{"compound": "Al3Sc", "space_group": "No. 221", "system": "substitutional rhenium impurity at the aluminum site", "method": "DFT-r2SCAN", "remark": "not checked against measurements", "formation energy relative to the most stable Re site in the extreme Al-rich limit, where a native defect has zero formation energy [eV]": 0.54, "formation energy relative to the most stable Re site in the extreme Sc-rich limit, where a native defect has zero formation energy [eV]": 0.00, "formation energy above that of the most favorable Re site, for chemical potentials at the middle of their allowed range [eV]": 0.00}
{"compound": "RuAl", "space_group": "Pm-3m", "system": "Re on Ru's site", "method": "DFT-r2SCAN", "remark": "not checked against measurements; it's magnetic in only some functionals", "formation energy relative to the most stable Re site in the extreme Ru-rich limit, where a native defect has zero formation energy [eV]": 2.37, "formation energy relative to the most stable Re site in the extreme Al-rich limit, where a native defect has zero formation energy [eV]": 0.47, "formation energy above that of the most favorable Re site, for chemical potentials at the middle of their allowed range [eV]": 1.42}
{"compound": "MoSi2", "space_group": "No. 139", "system": "substitutional rhenium impurity at the silicon site", "method": "RPBE", "remark": "not checked against measurements", "formation energy relative to the most stable Re site in the extreme Mo-rich limit, where a native defect has zero formation energy [eV]": 0.12, "formation energy relative to the most stable Re site in the extreme Si-rich limit, where a native defect has zero formation energy [eV]": 8.15, "formation energy above that of the most favorable Re site, for chemical potentials at the middle of their allowed range [eV]": 4.13}